* NiHf₃₁O₆₄ [Cm, No. 8]: r²SCAN density 10.30 g/cm³, energy above competing phases 59 meV/atom, cohesive energy 7.65 eV/atom
* Er₂Ru₂Sn [C2/c, No. 15]: r²SCAN density 10.40 g/cm³, energy above competing phases 13 meV/atom, states at Fermi level 0.26 per eV per atom
* SrSc₂Sn₂Se [Pmmn, No. 59]: r2SCAN+rVV10 density 5.36 g/cm³, energy above competing phases 77 meV/atom, cohesive energy 4.55 eV/atom, states at Fermi level 0.45 per eV per atom
* Zr3TaN4 [Pm-3m]: PBEsol density 9.28 g/cm³, energy above competing phases 83 meV/atom, states at Fermi level 0.35 per eV per atom
* Nb₁₅O₃₇ [C2, No. 5]: r²SCAN density 4.60 g/cm³, energy above competing phases 10 meV/atom, cohesive energy 6.75 eV/atom, states at Fermi level 0.14 per eV per atom
* In₂ThN₂ [Cm, No. 8]: r²SCAN density 7.86 g/cm³, cohesive energy 4.74 eV/atom, states at Fermi level 0.014 per eV per atom
* ordered BaMg₀.₅Zn₀.₅AsF [P4̄m2, No. 115]: r²SCAN density 5.15 g/cm³, energy above competing phases -9 meV/atom, cohesive energy 4.07 eV/atom
* YCu₄P₂ [R3̄m, No. 166]: r²SCAN density 6.73 g/cm³, cohesive energy 4.34 eV/atom, states at Fermi level 0.146 per eV per atom
* GaSi₃O₃N₃ [P6̄m2, No. 187]: r²SCAN density 2.63 g/cm³, energy above competing phases 245 meV/atom, cohesive energy 5.68 eV/atom
* Pt₆CuGa [Fm3̄m, No. 225]: r²SCAN density 18.41 g/cm³, energy above competing phases 35 meV/atom, cohesive energy 5.38 eV/atom, states at Fermi level 0.99 per eV per atom
* Hf₃TaSi₄As₄ [P4mm, No. 99]: r²SCAN density 9.07 g/cm³, energy above competing phases 11 meV/atom, cohesive energy 5.47 eV/atom, states at Fermi level 0.28 per eV per atom
* YAlSe2 [R-3m]: r2SCAN+rVV10 density 4.40 g/cm³, energy above competing phases 359 meV/atom, cohesive energy 4.59 eV/atom
* NiPd₇In₂Al₂ [Pm, No. 6]: r2SCAN+rVV10 density 10.05 g/cm³, energy above competing phases 58 meV/atom, cohesive energy 4.68 eV/atom, states at Fermi level 0.43 per eV per atom
* La₂Ir₂O₇ [Imma, No. 74]: r²SCAN density 8.99 g/cm³, energy above competing phases 41 meV/atom, cohesive energy 6.00 eV/atom, states at Fermi level 0.31 per eV per atom
* CdBe₃Te₄ [I4̄2m, No. 121]: r²SCAN density 5.31 g/cm³, energy above competing phases 40 meV/atom, cohesive energy 3.14 eV/atom
* BaCuMgInSe4 [I-4]: r²SCAN density 5.07 g/cm³, energy above competing phases 92 meV/atom, cohesive energy 3.68 eV/atom